DFT results

| Crystal | Case | Theory | Remark | Adsorption energy (negative if bound) [eV] |
|---|---|---|---|---|
| AsH3 adsorbed on amorphous SiO2 with 4.1 OH per nm² | coverage 0.69 per nm², intact | rev-vdW-DF2//r2SCAN+rVV10 | the same calculation in r2SCAN+rVV10 missed its lab check; one small patch, and a learned potential made the glass; the surface is metastable, as it has a lower form | -0.40 |
| ZrCl4/Si(100) adsorption system, bare p(2×2) substrate with buckled dimers | coverage 0.85 per nm², intact | HSE06-D3//r2SCAN+rVV10 | the same calculation in r2SCAN+rVV10 missed its lab check; partly dissociated, with a bond stretched by over 18%; at best metastable, as a reacted form is lower in r2SCAN+rVV10 | -1.94 |
| AlMe2Cl adsorbed on amorphous Al2O3 with 7.2 F per nm² | coverage 0.90 per nm², intact | RPBE-D3//r2SCAN+rVV10 | not checked against measurements; one small patch, and a learned potential made the glass; counts from the monomer, though the vapour can be largely dimers; the surface is metastable, as it has a lower form; a bond of the surface opens | -1.72 |